Q: What does r2SCAN give for monoclinic Y₄CoCuS₂ in Pm?
A: The density of electronic states g(E) within roughly 0.4 eV on either side of the Fermi level is 0.643 states/eV per atom and the enthalpy of mixing ΔH_mix from the Cmcm end members Y₂CuS and Y₂CoS is 40.80 meV/atom.

Q: What does HSE06 give for CoNi2AgAl4 in P4/mmm?
A: The density of electronic states g(E) within roughly 0.4 eV on either side of the Fermi level is 0.214 states/eV per atom, the spin polarisation near the Fermi level is -16.86 % and the largest local magnetic moment (spin contribution) is 1.425 μB.

Task: estimate the r²SCAN+rVV10 result for a platinum dopant on a rhodium site (Pt_Rh) in C15 LuRh₂ (substituted fraction x = 1/16).
Answer: density of electronic states g(E) within roughly 0.4 eV on either side of the Fermi level 0.667 states/eV per atom

Task: estimate the r2SCAN result for a ruthenium dopant on a manganese site (Ru_Mn) in tetragonal manganese distannide in I4/mcm (25% Ru-doped).
Answer: density of electronic states g(E) within roughly 0.4 eV on either side of the Fermi level 0.428 states/eV per atom, spin polarisation near the Fermi level -15.07 %, total magnetic moment per cell 8.46 μB and largest local magnetic moment (spin contribution) 3.430 μB

Q: What does AM05 give for a zirconium dopant on a molybdenum site (Zr_Mo) in monoclinic molybdenum monoboride in C2/c (substituted fraction x = 1/14)?
A: The density of electronic states g(E) within roughly 0.4 eV on either side of the Fermi level is 0.425 states/eV per atom.

Task: estimate the BEEF-vdW result for tetragonal FeNiAu₂ in P4mm.
Answer: density of electronic states g(E) within roughly 0.4 eV on either side of the Fermi level 0.776 states/eV per atom, spin polarisation near the Fermi level -60.24 % and largest local magnetic moment (spin contribution) 2.787 μB

Q: What does optB88-vdW give for orthorhombic TaMoS₃Te in Imm2?
A: The density of electronic states g(E) within roughly 0.4 eV on either side of the Fermi level is 0.332 states/eV per atom.

Task: estimate the r2SCAN result for Pd substituting for Ni (site 1 of 2) in Zr2Ni2P3 in P-1 (1 in 8).
Answer: density of electronic states g(E) within roughly 0.4 eV on either side of the Fermi level 0.420 states/eV per atom

Q: What does r2SCAN give for rhombohedral CuAg₃Ge₄P₄S₄ in R3m?
A: The density of electronic states g(E) within roughly 0.4 eV on either side of the Fermi level is 0.096 states/eV per atom and the enthalpy of mixing ΔH_mix from the R3m end members CuGePS and AgGePS is 16.66 meV/atom.

Task: estimate the HISS result for a niobium dopant on a zirconium site (Nb_Zr) (site 2 of 3) in tetragonal Zr₇TiN₈ in P4/mmm (substituted fraction x = 1/14).
Answer: density of electronic states g(E) within roughly 0.4 eV on either side of the Fermi level 0.263 states/eV per atom

Q: What does HSE06 give for a neutral native vanadium interstitial in monoclinic Ta₃NbV₂C₃ in Cm (27-atom supercell)?
A: The density of electronic states g(E) within roughly 0.4 eV on either side of the Fermi level is 0.304 states/eV per atom.

Q: What does OFR2 give for V6SiC3 in P21/m?
A: The density of electronic states g(E) within roughly 0.4 eV on either side of the Fermi level is 0.606 states/eV per atom.

Q: What does HSE06 give for a neutral nickel-on-zirconium antisite defect (Ni_Zr) in hexagonal Zr₂NiAsP in P6₃/mmc (30-atom supercell)?
A: The density of electronic states g(E) within roughly 0.4 eV on either side of the Fermi level is 0.294 states/eV per atom.

Task: estimate the OFR2 result for Ir substituting for Co (next to 9 Co and 3 Cu) in Co3Ni3Cu4 in P3m1 (16.7% Ir).
Answer: density of electronic states g(E) within roughly 0.4 eV on either side of the Fermi level 0.861 states/eV per atom, spin polarisation near the Fermi level -42.29 %, total magnetic moment per cell 11.86 μB and largest local magnetic moment (spin contribution) 1.814 μB

Q: What does SOGGA give for Ta3Mo5 in Im-3m?
A: The density of electronic states g(E) within roughly 0.4 eV on either side of the Fermi level is 0.550 states/eV per atom.

Q: What does PBEsol give for a neutral vacancy on the aluminum sublattice (V_Al) in hexagonal SrAg₂Al₃ in P6/mmm (36-atom supercell)?
A: The density of electronic states g(E) within roughly 0.4 eV on either side of the Fermi level is 0.335 states/eV per atom.

Task: estimate the HSE06 result for a hafnium dopant on a scandium site (Hf_Sc) in rhombohedral SrMgSc₂Au₄ in R-3m (substituted fraction x = 1/8).
Answer: density of electronic states g(E) within roughly 0.4 eV on either side of the Fermi level 0.498 states/eV per atom

Task: estimate the PBEsol result for tetragonal Zr₄Se₃S in I4mm.
Answer: density of electronic states g(E) within roughly 0.4 eV on either side of the Fermi level 0.603 states/eV per atom

Q: What does HSE06 give for Nb3WRh4Ni8 in I4/mmm?
A: The density of electronic states g(E) within roughly 0.4 eV on either side of the Fermi level is 0.568 states/eV per atom and the enthalpy of mixing ΔH_mix from the P4/mmm end members WRhNi₂ and NbRhNi₂ is 5.993 meV/atom.

Task: estimate the r2SCAN result for orthorhombic Mg₂Pd₃Cu₃ in Pmmm.
Answer: density of electronic states g(E) within roughly 0.4 eV on either side of the Fermi level 0.237 states/eV per atom

Task: estimate the vdW-DF3-opt1 result for MoNi2Cu in P4/mmm.
Answer: density of electronic states g(E) within roughly 0.4 eV on either side of the Fermi level 0.814 states/eV per atom

Task: estimate the r²SCAN+rVV10 result for V5Mn6Al in Immm (remark: doubtful).
Answer: density of electronic states g(E) within roughly 0.4 eV on either side of the Fermi level 0.443 states/eV per atom, spin polarisation near the Fermi level 25.67 % and largest local magnetic moment (spin contribution) 2.723 μB

Q: What does PBEsol give for Si substituting for C in Y2CS in R-3m (1 in 7)?
A: The density of electronic states g(E) within roughly 0.4 eV on either side of the Fermi level is 0.205 states/eV per atom.

Q: What does HISS give for CaCuO2 in Cmmm?
A: The density of electronic states g(E) within roughly 0.4 eV on either side of the Fermi level is 0.151 states/eV per atom.

Q: What does r²SCAN+SOC give for a lead dopant on a titanium site (Pb_Ti) in Ti₂AlC MAX phase (substituted fraction x = 1/16)?
A: The density of electronic states g(E) within roughly 0.4 eV on either side of the Fermi level is 0.379 states/eV per atom.

Task: estimate the mBEEF result for a gallium dopant on a zinc site (Ga_Zn) in orthorhombic La₃ZnO₆ in Cmc2₁ (substituted fraction x = 1/4).
Answer: density of electronic states g(E) within roughly 0.4 eV on either side of the Fermi level 0.799 states/eV per atom

Q: What does r²SCAN+SOC give for a neutral native bismuth interstitial (Biᵢ) in cubic Zr₆BiSb in Pm-3 (32-atom supercell)?
A: The density of electronic states g(E) within roughly 0.4 eV on either side of the Fermi level is 0.995 states/eV per atom.

Q: What does HSE06 give for a hafnium dopant on a scandium site (Hf_Sc) in orthorhombic MgScRhIn₃ in Pmma (substituted fraction x = 1/4)?
A: The density of electronic states g(E) within roughly 0.4 eV on either side of the Fermi level is 0.234 states/eV per atom.

Q: What does PBEsol give for an antimony dopant on a titanium site (Sb_Ti) in cubic Laves phase TiCr₂ (12.5% Sb-doped)?
A: The density of electronic states g(E) within roughly 0.4 eV on either side of the Fermi level is 0.680 states/eV per atom.

Q: What does PBEsol give for a magnesium dopant on a niobium site (Mg_Nb) in hexagonal Nb₃Te₄ in P6₃/m (substituted fraction x = 1/18)?
A: The density of electronic states g(E) within roughly 0.4 eV on either side of the Fermi level is 0.436 states/eV per atom.

Q: What does HSE06 give for a neutral vacancy on the hafnium sublattice (V_Hf) in trigonal Hf₃PdNiAuAl₃ in P3 (27-atom supercell)?
A: The density of electronic states g(E) within roughly 0.4 eV on either side of the Fermi level is 0.420 states/eV per atom.

Task: estimate the LDA result for a neutral Rh vacancy (5-fold site) in BaRh6Ge4 in P-6m2 (33-atom cell).
Answer: density of electronic states g(E) within roughly 0.4 eV on either side of the Fermi level 0.426 states/eV per atom